Calculations on the (11-20) surface of Cd2SSe in P3m1 (4.3 Å film) with GGA-PBE yield a conduction band minimum below the vacuum level of 3.8 eV.
With GGA-PBEsol, we obtain for the (110) surface plane of cubic beryllium telluride (BeTe) in F-43m, no. 216 (7.9 Å thick) a conduction band minimum below the vacuum level of 3.6 eV.